{"compound": "amorphous phase of In-Ga-Zn-O with 1:3:2 cation stoichiometry", "system": "Ga atom (bonded to 4 O at 1.81 to 1.90 Å) (the lower in coupling of 2 such), defect-free, quenched sample 7", "method": "DFT-r2SCAN", "remark": "such values missed their lab check; a learned potential made the glass", "⁷¹Ga quadrupolar coupling constant C_Q [MHz]": 10.5, "electric-field-gradient (EFG) asymmetry η": 0.88}
{"compound": "a-InGaZnO₄ model prepared by cooling at 270 K/ps", "system": "Ga atom (bonded to 4 O; 3.60 Å from the defect) at an O vacancy holding one H (charge -1; as H on metal; the missing O was bonded to 2 In and 2 Ga; nearest metals Ga at 1.8 Å, Ga at 2.3 Å, In at 2.5 Å, Zn at 3.4 Å and In at 3.5 Å)", "method": "HSE06 on r2SCAN geometries", "remark": "such values missed their lab check; a learned potential made the glass; the structure isn't a minimum in HSE06; it may ionize in a larger cell; metals trap two of the electrons, and in HSE06 such forms are almost never as stable as charge +1; includes a lasting rearrangement of the glass", "⁷¹Ga quadrupolar coupling constant C_Q [MHz]": 13.3}
{"compound": "amorphous Ga2O3", "system": "Ga atom (bonded to 4 O at 1.78 to 1.95 Å), defect-free, quenched sample 2", "method": "HSE06 on r2SCAN geometries", "remark": "such values missed their lab check; a learned potential made the glass", "⁷¹Ga quadrupolar coupling constant C_Q [MHz]": 25.1}
{"compound": "a-Ga-Zn-O (cation ratio Ga:Zn = 1:1)", "system": "Ga atom (bonded to 4 O at 1.80 to 1.90 Å), defect-free, quenched sample 1", "method": "HSE06 on r2SCAN geometries", "remark": "such values missed their lab check; a learned potential made the glass", "⁷¹Ga quadrupolar coupling constant C_Q [MHz]": 15.1}